Simulation summary

We ran LDA on the (010) surface of Ni2GeSi (Pmc21) (16.8 Å film) and found that its DOS within ~0.2 eV of E_F is 0.424 states/eV per atom.
When a neutral Ta-on-Pb antisite in Pb2ScTaO6 (Amm2) (30-atom cell) is calculated with HSE06, the calculated largest energy gap near the Fermi level is 1.597 eV, the calculated E_gap (HOMO-LUMO) is 0.472 eV, the total spin magnetic moment of the cell is 0.998 μB and the highest spin moment of any atom is 0.245 μB.
When the (110) orthorhombic CuSn4 surface (No. 68) (film 11.1 angstroms in thickness) is calculated with WC, the E_surf is 0.6 J m⁻².
When the point defect Si(Ge) (site 2 of 2) in tetragonal HfZrGe2O8 (No. 82) (on 1 of 4 sublattice sites) is calculated with PBEsol, the calculated largest energy gap near the Fermi level is 4.094 eV and the calculated E_gap (HOMO-LUMO) is 4.094 eV.